* D022 VAl3 in #139, +2% biaxial strain in the (110) plane: DFT (LDA) cell volume per atom 15 Å^3/atom